Q: What does r2SCAN give for SnBaSb2S6 in R-3, rhombohedral?
A: The density is 4.22 g/cm³, the energy above competing phases is 39 meV/atom and the cohesive energy is 3.62 eV/atom.

Q: What does r2SCAN give for FeAl2 in P4/mmm?
A: The density is 3.93 g/cm³, the cohesive energy is 4.17 eV/atom and the states at Fermi level is 0.042 per eV per atom.

Task: estimate the r2SCAN result for RbTiCdAs2 in Pbcm.
Answer: density 5.30 g/cm³, energy above competing phases 210 meV/atom, cohesive energy 2.99 eV/atom and states at Fermi level 0.17 per eV per atom

Task: estimate the r2SCAN result for AlFeCo2 in P4/mmm, tetragonal.
Answer: density 7.30 g/cm³, energy above competing phases 34 meV/atom, cohesive energy 4.79 eV/atom and states at Fermi level 0.22 per eV per atom

Task: estimate the r2SCAN result for WAl2N4 in P63/mmc, hexagonal.
Answer: density 6.91 g/cm³, energy above competing phases 260 meV/atom and cohesive energy 5.78 eV/atom

Task: estimate the r2SCAN+rVV10 result for CuPI5 in P3.
Answer: density 4.68 g/cm³, energy above competing phases 68 meV/atom and cohesive energy 2.18 eV/atom

Task: estimate the r2SCAN+rVV10 result for Sc2Co2Se5 in R-3m, rhombohedral.
Answer: density 5.03 g/cm³, energy above competing phases 171 meV/atom, cohesive energy 4.61 eV/atom and states at Fermi level 0.46 per eV per atom

Q: What does r2SCAN give for BiTlO4 in P2/c, monoclinic?
A: The density is 9.50 g/cm³, the energy above competing phases is 47 meV/atom, the cohesive energy is 3.45 eV/atom and the states at Fermi level is 0.04 per eV per atom.